Simulation summary

At the PBE level, the yttrium scandium iron oxide YScFe2O6 [P-3m1, no. 164] shows a V/N of 12.0 Å³/atom.
According to r²SCAN, the gallium antimonide GaSb [Immm, no. 71] has a density of states within about 0.2 eV of the Fermi energy of 0.347 states/eV per atom and a mean carrier speed at the Fermi energy of 13.12 10⁵ m/s.
According to HSE06@PBE, Ge3Si3N8 [C2, no. 5] (+1.2% [001] uniaxial strain) has a computed minimum direct band gap of 4.823 eV.
At the PBEsol level, PtIr3GeSi3 [Pm, no. 6] (+1.6% [010] uniaxial strain) shows a V/N of 14.7 Å³/atom.